At the r2SCAN+rVV10 level, a neutral missing Y atom (site 1 of 3) in Y₅Pd₄Ga [P4/mmm, tetragonal] (40-atom supercell, referenced to the pure elements) shows an E_form of 2.59 eV.

At the DFT (PBEsol) level, a neutral C vacancy (site 1 of 2) in Zr8In2C3N3 [P-3m1] (48-atom cell, from the pure elements) shows an E_form of 1.77 eV.

At the DFT (PBEsol) level, a neutral Ag antisite on the Zn site (site 2 of 3) in Ba₂MgAg₃Zn₄ [P4̄m2, tetragonal] (30-atom supercell, referenced to the pure elements) shows an E_form of 0.09 eV.

According to PET-OMat-S (machine-learned potential), a neutral missing Cu atom (next to 8 Cu and 2 Si) in CaCu₁₁Si [P1̄, triclinic] (26-atom supercell, referenced to the pure elements) has an E_form of 0.90 eV.

At the SevenNet-l3i5 (machine-learned potential) level, a neutral missing Si atom (site 2 of 4) in Sn₃Si₂ [Cm, monoclinic] (supercell of 30 atoms, under silicon-rich conditions) shows an E_form of 1.50 eV.

At the HSE06 hybrid DFT level, a neutral missing Ge atom in In₂GeSiO₇ [Cm, monoclinic] (44-atom supercell, referenced to the pure elements) shows an E_form of 12.05 eV.

According to r2SCAN meta-GGA, a neutral Rh antisite on the Mg site in MgRh₂Zn [P4/mmm, tetragonal] (32-atom supercell, referenced to the pure elements) has an E_form of 1.61 eV.

At the DFT (PBEsol) level, a neutral Hf antisite on the Fe site (site 2 of 2) in HfFe₆Ga₆ [Immm, orthorhombic] (26-atom supercell, referenced to the pure elements) shows an E_form of 1.30 eV.

According to PET-OMat-S (machine-learned potential), a neutral Se vacancy (next to 3 Ge and 3 Sn) in Sn3Ge5Se2Te6 [Cm] (48-atom cell, from the pure elements) has an E_form of 2.02 eV.

At the DFT (PBEsol) level, a neutral missing Zn atom (next to 3 S and 1 Te) in Zn₃S₂Te [Imm2, orthorhombic] (30-atom supercell, referenced to the pure elements) shows an E_form of 2.81 eV.

At the HSE06 hybrid DFT level, a neutral Ga antisite on the Y site in Y₂Cu₄GaAl₃ [P4̄m2, tetragonal] (30-atom supercell, referenced to the pure elements) (remark: doubtful: it includes the strain energy of another functional's geometry) shows an E_form of 3.28 eV.

At the r2SCAN+rVV10 level, a neutral Sb vacancy (4-fold site) in Nb4Co5Sb5 [I-4] (28-atom cell, from the pure elements) (remark: doubtful: it includes the strain energy of another functional's geometry) shows an E_form of 5.83 eV.

According to DFT-LDA, a neutral native Zr interstitial in Hf₄ZrS₁₀ [P3̄m1, trigonal] (60-atom supercell, referenced to the pure elements) (remark: doubtful: it includes the strain energy of another functional's geometry) has an E_form of -2.20 eV.

At the LAK level, a neutral missing Zr atom in Mg₂ZrO₄ [C2/m, monoclinic] (42-atom supercell, referenced to the pure elements) (remark: doubtful: it includes the strain energy of another functional's geometry) shows an E_form of 17.18 eV.

At the PET-MAD-S 1.6 (machine-learned potential) level, a neutral native Si interstitial in La₃Pt₂Si₄ [C2/m, monoclinic] (27-atom supercell, referenced to the pure elements) shows an E_form of 1.47 eV.

According to HSE06 hybrid DFT, a neutral missing Al atom (site 4 of 4) in Al₃P₂As [P4̄m2, tetragonal] (48-atom supercell, referenced to the pure elements) (remark: doubtful: it includes the strain energy of another functional's geometry) has an E_form of 4.70 eV.

According to MS0, a neutral Sn antisite on the Na site (site 2 of 2) in Na₂CdSnCl₆ [R3, rhombohedral] (30-atom supercell, referenced to the pure elements) (remark: doubtful: it includes the strain energy of another functional's geometry) has an E_form of 4.34 eV.

According to r2SCAN+rVV10, a neutral Ga antisite on the Co site in Fe₃Co₄Ga [P4/mmm, tetragonal] (32-atom supercell, referenced to the pure elements) has an E_form of 0.86 eV.

According to BEEF-vdW, a neutral Au vacancy (8-fold site) in Au4AgZn2Al [R-3m] (32-atom cell, from the pure elements) (remark: doubtful: it includes the strain energy of another functional's geometry) has an E_form of 0.20 eV.

According to DFT (PBEsol), a neutral Sb-on-In antisite in InAlPSb [P3m1] (36-atom cell, from the pure elements) has an E_form of 1.18 eV.

At the HSE06 hybrid DFT level, a neutral Pd vacancy in Ca2Pd3Si [R-3m] (24-atom cell, from the pure elements) (remark: doubtful: it includes the strain energy of another functional's geometry) shows an E_form of 2.16 eV.

At the MACE-MPA-0 (machine-learned potential) level, a neutral missing Se atom in Pb₄SSeTe₂ [R3̄m, rhombohedral] (32-atom supercell, referenced to the pure elements) shows an E_form of 1.89 eV.

According to r2SCAN+rVV10, a neutral missing Ni atom (site 1 of 3) in Cr₃Ni₅ [Cmmm, orthorhombic] (supercell of 32 atoms, under nickel-rich conditions) (remark: doubtful) has an E_form of 3.13 eV.

According to DFT (PBEsol), a neutral missing Cu atom in Ag₂CuAl [P2/m, monoclinic] (32-atom supercell, referenced to the pure elements) has an E_form of 0.70 eV.

At the HSE06 hybrid DFT level, a neutral missing Sc atom (4-fold site) in YSc₂Zn [P4mm, tetragonal] (32-atom supercell, referenced to the pure elements) (remark: doubtful: it includes the strain energy of another functional's geometry) shows an E_form of 1.80 eV.

At the optB86b-vdW level, a neutral missing Te atom (site 5 of 7) in Ge₂Sb₄STe₇ [Cm, monoclinic] (42-atom supercell, referenced to the pure elements) (remark: doubtful: it includes the strain energy of another functional's geometry) shows an E_form of 1.52 eV.

According to PET-OMAD-S (machine-learned potential), neutral C in an interstitial position in ScZr₄Se₈ [R3̄m, rhombohedral] (26-atom supercell, referenced to the pure elements) has an E_form of 2.21 eV.

At the r2SCAN+rVV10 level, a neutral missing Sb atom in Sn₂Sb₂Se₅ [P3̄m1, trigonal] (36-atom supercell, referenced to the pure elements) shows an E_form of 0.99 eV.

At the DFT-LDA level, a neutral Se vacancy (4-fold site) in Co4PdSe8 [I-4m2] (26-atom cell, from the pure elements) (remark: doubtful: it includes the strain energy of another functional's geometry) shows an E_form of 2.75 eV.

According to DFT (PBEsol), a neutral H interstitial in MoGaO4 [I41md] (36-atom cell, from the pure elements) has an E_form of -0.22 eV.

At the r2SCAN meta-GGA level, a neutral H interstitial in TiTaMo2 [P4mm] (32-atom cell, from the pure elements) shows an E_form of -0.59 eV.

According to DFT (PBEsol), a neutral V vacancy in V3Ir4Al8 [Pm-3m] (30-atom cell, from the pure elements) has an E_form of 0.04 eV.